Calculated properties

According to DFT (PBEsol), RhIrBaP2 (space group I-4m2, no. 119) has an elastic stiffness coefficient c33 of 126.0 GPa, an elastic stiffness coefficient c44 of 37.81 GPa, a VRH Poisson's ratio of 0.269, a polycrystalline longitudinal sound velocity of 4.619 km/s, a transverse wave speed cT in a polycrystalline solid of 2.597 km/s and a Debye temperature derived from elastic moduli of 320.9 K.
At the DFT (PBEsol) level, VCo2NiSi5 (space group P3m1) shows an elastic stiffness coefficient c33 of 295.8 GPa, an elastic stiffness coefficient c44 of 72.64 GPa, a VRH Poisson's ratio of 0.315, a polycrystalline longitudinal sound velocity of 7.476 km/s, a transverse wave speed cT in a polycrystalline solid of 3.888 km/s and a Debye temperature derived from elastic moduli of 554.0 K.
According to r2SCAN meta-GGA, CdMg5YLa (space group P4/mmm, no. 123) has an elastic stiffness coefficient c33 of 64.87 GPa, an elastic stiffness coefficient c44 of 38.96 GPa, a ΔE_mix vs. P4/mmm LaYCd6 and P4/mmm LaYMg6 of 10.81 meV per atom, a VRH Poisson's ratio of 0.226, a polycrystalline longitudinal sound velocity of 4.539 km/s and a transverse wave speed cT in a polycrystalline solid of 2.700 km/s.
At the DFT (PBEsol) level, Al7Ag (space group R-3m, no. 166) shows an elastic stiffness coefficient c33 of 133.2 GPa, an elastic stiffness coefficient c44 of 38.80 GPa, a VRH Poisson's ratio of 0.333, a polycrystalline longitudinal sound velocity of 5.913 km/s, a transverse wave speed cT in a polycrystalline solid of 2.958 km/s and a Debye temperature derived from elastic moduli of 390.5 K.